Simulation summary

Formula	Space group	System	Functional	Result
Nb4ZnSnC2	P-6m2	neutral point defect Zn(Sn), supercell of 32 atoms	r2SCAN+D3(BJ)-ATM	D(E) averaged from about 0.4 eV below to about 0.4 eV above E_F 0.438 states/eV per atom
SrIr2B2	Fddd	neutral point defect Va(Ir), supercell of 30 atoms	r2SCAN+SOC	D(E) averaged from about 0.4 eV below to about 0.4 eV above E_F 0.227 states/eV per atom
Ca2TaPt3Si4	C222	point defect Ni(Pt) (4-fold site), 1/9 substitution	vdW-DF2	D(E) averaged from about 0.4 eV below to about 0.4 eV above E_F 0.470 states/eV per atom
Ir2Pt	P-3m1	-	r2SCAN	D(E) averaged from about 0.4 eV below to about 0.4 eV above E_F 1.119 states/eV per atom
HfSnTe4	P3m1	Pb substituting for Sn, 1 in 4	LDA	D(E) averaged from about 0.4 eV below to about 0.4 eV above E_F 0.438 states/eV per atom
SrAuP	I-4m2	neutral point defect Va(P), supercell of 30 atoms	PBEsol	D(E) averaged from about 0.4 eV below to about 0.4 eV above E_F 0.243 states/eV per atom
WTi2SiC4	Pm	neutral point defect Va(C) (next to 2 Si and 2 W), supercell of 32 atoms	AM05	D(E) averaged from about 0.4 eV below to about 0.4 eV above E_F 0.381 states/eV per atom
ScZr3N	Pm-3m	neutral Zr vacancy, 35-atom cell	MS-PBEl	D(E) averaged from about 0.4 eV below to about 0.4 eV above E_F 0.909 states/eV per atom
Nb4InGaB2	P-6m2	Hg substituting for Ga, 1 in 4	PBEsol	D(E) averaged from about 0.4 eV below to about 0.4 eV above E_F 0.364 states/eV per atom
MgNi3	P-4m2	Pd substituting for Ni (12-fold site), 11.1% Pd	r2SCAN	D(E) averaged from about 0.4 eV below to about 0.4 eV above E_F 1.056 states/eV per atom
Sr3ZrFe2O9	P-3m1	neutral point defect Va(O) (next to 1 Fe and 1 Zr), supercell of 45 atoms	HSE06	D(E) averaged from about 0.4 eV below to about 0.4 eV above E_F 0.018 states/eV per atom; total spin magnetic moment of the cell 26 μB; highest spin moment of any atom 3.997 μB
TaRu2RhAl2	P4mm	neutral point defect Va(Ta) (8-fold site), supercell of 48 atoms	PBEsol	D(E) averaged from about 0.4 eV below to about 0.4 eV above E_F 0.674 states/eV per atom